Simulation summary

[DFT (PBE)] LiInB2Si2 in P-3m1, P = 3 GPa: lattice constant a = 3.415 Å, lattice constant c = 8.575 Å, density = 3.827 g/cm³, mean distance to the nearest neighbour = 2.276 Å, mean distance from the In site to its 12 nearest neighbours = 3.211 Å
[DFT (PBE)] potassium lanthanum titanium oxide KLaTi2O6 in Amm2, uniaxial strain ∥ [001]: -1%: longest distance from Ti to its first shell of neighbours = 2.056 Å, mean transverse strain = 0.155 %
[DFT (PBEsol)] lead tin zinc sulfide Pb3Sn2ZnS6 in P4mm, P = 1.5 GPa: volume = 23.2 Å³ per atom
[DFT-LDA] As4SeS in Pc, at 2 GPa: density of states within about 0.4 eV of the Fermi level = 0.354 states/eV per atom
[rev-vdW-DF2] WSeTe in P-6m2, +0.5% biaxial strain parallel to (0001): strain normal to the (0001) plane = -0.239 %
[EAM (force field)] AlCu intermetallic in Pmmn, +3.6% biaxial strain parallel to (010) (remark: doubtful: it relaxed to a cell whose proportions differ from the given one's by over 8%): lowest optical phonon at the zone centre (negative if imaginary) = 113.9 cm⁻¹
[DFT-LDA] rock-salt SnTe in Fm-3m (remark: without LO-TO splitting): top optical phonon = 32 cm⁻¹ [measured: zone-centre TO phonon 3.2 meV (rock salt, 4 K)]
[WC] diamond cubic Si in Fd-3m (remark: without LO-TO splitting): top optical phonon = 508 cm⁻¹ [measured: highest zone-centre phonon 520 cm⁻¹ (Raman scattering)]
[PET-OMat-S (machine-learned potential)] CuAu-ordered CuInTe2 in P-4m2 (remark: without LO-TO splitting): top optical phonon = 169 cm⁻¹
[r²SCAN+rVV10] rhenium chloride ReCl6 in R-3, uniaxial strain ∥ [0001]: -1%: volume = 23.4 Å³ per atom
[DFT (PBEsol)] alpha-NaVO3 in C2/c, +1% biaxial strain in the (100) plane: energy relative to the unstrained cell = 0.324 meV/atom, mean in-plane stress, positive in tension = 0.547 GPa
[DFT (PBE)] magnesium mercury telluride Mg5HgTe6 in P3m1: volume = 34.9 Å³ per atom